TPSS predicts that MnCrF5 (C2/c) has a net spin moment of 1.14 μB per atom.